Compound & Space group & Case & Functional & Remark & Result \\
\hline
Ca-Zr co-doped wurtzite GaN with 12.5% Ca and 12.5% Zr on the cation sites & - & stress-free, Ga$_{36}$Ca$_6$Zr$_6$N$_{48}$ SQS supercell, one configuration & r²SCAN & the same calculation in r2SCAN+rVV10 missed its lab check & ion-clamped dielectric constant perpendicular to c 5.83; optical dielectric constant along the c-axis 5.98 \\
H$_2$O* → OH* + H* on the Al-terminated Al$_3$Ta(110) surface & - & - & harmonic transition-state theory on optB88-vdW//rev-vdW-DF2 & the same calculation in rev-vdW-DF2 missed its lab check on barriers & lg(k$_{fwd}$/s⁻¹) at 200 °C 8.5; lg(k$_{fwd}$/s⁻¹) at 300 °C 9.2; lg(k$_{fwd}$/s⁻¹) at 400 °C 9.7; log10 of the reverse rate constant in s⁻¹ at 300 °C, per site at unit coverages 0.9; log10 of the reactive sticking coefficient at 300 °C -1.6 \\
Hf$_{0.5}$Zr$_{0.5}$O$_2$:Tb (Pca2₁, 12.5% cation-site substitution, 3.12% of O sites vacant for charge balance) & - & σ = 0, Hf$_{14}$Zr$_{14}$Tb$_4$O$_{62}$ SQS (one configuration), monodomain, direction 1 = longest axis, direction 3 = +P defined from the fluorite structure & GGA-PBEsol & not checked against measurements & elastic stiffness constant C$_{44}$ 69 GPa; elastic stiffness constant C$_{55}$ 57 GPa; elastic stiffness constant C$_{66}$ 93 GPa \\
the reaction O2* → 2 O* on Al/Sc-terminated Al3Sc(111) & - & - & harmonic transition-state theory on rev-vdW-DF2 & this method missed its lab check on barriers; it probably has a faster way to split & lg(k$_{fwd}$/s⁻¹) at 200 °C 13.0; lg(k$_{fwd}$/s⁻¹) at 300 °C 13.0; lg(k$_{fwd}$/s⁻¹) at 400 °C 13.0; log10 of the reverse rate constant in s⁻¹ at 300 °C, per site at unit coverages -34.7; log10 of the reactive sticking coefficient at 300 °C 0.0 \\
gas-phase dissociative electron attachment e⁻ + ZnCl(OEt) → Zn(OEt)⁻ + Cl & - & - & B2GP-PLYP-D3(BJ)//ωB97X-D3(BJ) & not checked against measurements & thermochemical onset at 0 K 2.77 eV \\
CH$_3$C* on Al/Co-terminated CoAl(110) & - & slab cell with a surface area of 0.91 nm² & rev-vdW-DF2 & not checked against measurements; the program warned about an electronic state & mean energy of formation per adsorbate from CH$_4$(g) and H$_2$(g) at 5.5 per nm² 1.33 eV; mean energy of formation per adsorbate from CH$_4$(g) and H$_2$(g) at 6.6 per nm² 1.43 eV; mean energy of formation per adsorbate from CH$_4$(g) and H$_2$(g) at 7.7 per nm² 1.61 eV; mean energy of formation per adsorbate from CH$_4$(g) and H$_2$(g) at 8.8 per nm² 1.75 eV \\
amorphous InGaZnO4 of low density (5.53 g/cm³) & - & O atom (neighbours In at 2.08 Å (which has 4 O), In at 2.18 Å (5 O), In at 2.28 Å (6 O), In at 2.33 Å (5 O); 2.65 Å from the defect) at an O vacancy (charge +2; the missing O was bonded to 3 In and 1 Ga; nearest metals In at 1.7 Å, Ga at 2.5 Å, In at 2.5 Å, In at 2.6 Å and Zn at 3.0 Å) & HSE06 on r2SCAN geometries & such values missed their lab check; a learned potential made the glass; includes a lasting rearrangement of the glass & ¹⁷O NMR quadrupolar coupling parameter C_Q -2.89 MHz; η$_Q$ 0.59 \\
amorphous In-Zn oxide (In:Zn = 1:5) & - & Zn atom (bonded to 4 O; 3.06 Å from the defect) at an O vacancy holding two H (charge +2; as one H on metal and a hydroxyl; the missing O was bonded to 1 In and 3 Zn; nearest metals Zn at 1.9 Å, Zn at 2.2 Å, In at 2.3 Å, Zn at 2.8 Å and Zn at 3.1 Å) & r²SCAN & not checked against measurements; a learned potential made the glass; without the cell's charged background, about 0.2 eV higher per unit of positive charge; with the core hole its sign may differ & initial-state Zn 1s core-level shift (CLS) from the mean Zn binding energy in the defect-free film 0.25 eV; initial-state Zn 1s core-level binding energy shift relative to the same atom in the defect-free structure 0.10 eV \\
diamond-cubic Ge & Fd-3m & vacancy of Ge, at the measured lattice, charge -2, spin 1, about C3v symmetry, nucleus: Ge with 4 Ge at 2.46 to 2.52 Å, 4.44 Å from the atom with the most spin, mean of 3 alike & DD-PBE0 on HSE06 geometries & the ground state is unsure; probably depends on the cell's size; sensitive to the k-mesh & net spin within the atom's Voronoi cell 0.018 electrons \\
H$_2$O$_2$-mediated oxidation of the silicon model compound Si(SiH$_3$)$_2$F–H at the Si–H bond in aqueous solution & - & 3 extra explicit H2O, [etchant] = 1 M, multistep oxidation pathway & DLPNO-CCSD(T)/CBS//B3LYP-D4 plus ωB97M-V/SMD solvation & this method missed its lab check & Δ‡G at 25 °C (greatest increase from the reactants or any preceding local minimum) 110.9 kJ mol⁻¹; decadic logarithm of the Eyring–Polanyi rate per bond in s⁻¹ at 25 °C with etchant at 1 mol dm⁻³ -6.6 \\
α-quartz silica & - & P$_{\mathrm{O}}$, charge +1, spin 1, about C1 symmetry, nucleus: P with 2 Si at 2.21 to 2.23 Å, part of the defect and with the most spin & PBEsol on HSE06 geometries & the ground state is unsure; the isotropic part lacks core polarization; in a test radical the isotropic part was over 25% off the all-electron value & isotropic component of the phosphorus-31 hyperfine tensor 417 MHz; axial hyperfine parameter b of phosphorus-31 (with A∥ = a + 2b) -137 MHz \\
gas-phase reaction NbF5(OMe2) → NbF5 + Me2O & - & - & ωB97M-V//PBE0-D3(BJ) & not checked against measurements & ΔH$_{diss}$(298 K) of the bond 97.8 kJ mol⁻¹; Gibbs free energy of reaction at 298 K and 1 bar 53 kJ mol⁻¹; Gibbs free energy of reaction at 500 K and 1 bar 22 kJ mol⁻¹; Gibbs free energy of reaction at 700 K and 1 bar -8 kJ mol⁻¹ \\
gas-phase electron-impact dissociative ionization WFCl$_2$ + e⁻ → Cl⁺ + WFCl + 2e⁻ & - & - & PBE0-D3(BJ)//ωB97X-D3(BJ) & not checked against measurements; includes a large, rough spin-orbit shift; a ground state's spin is unsure & thermochemical onset at 0 K 17.45 eV \\
B1 MgO with 2 substitutional Be on the Mg sublattice per 16-formula-unit supercell & - & single SQS, (001) film under +2% biaxial strain, space group P1 & LDA & not checked against measurements & computed E$_{gap}$ 4.60 eV \\
Zn-doped GaAs (F-43m, 3.4×10²⁰ cm⁻³, 1.56% of Ga sites substituted) & - & regularly spaced neutral dopants, constrained to the pristine r2SCAN cell, no SO coupling & TASK on r2SCAN geometries & not checked against measurements & number of valence-band holes per acceptor 1 \\
gaseous CoCl2(NH2) & - & name: amidodichlorocobalt & ωB97X-D3(BJ) & - & ZPE 0.727 eV; smallest harmonic wavenumber 81 cm⁻¹; largest harmonic wavenumber 3649 cm⁻¹ \\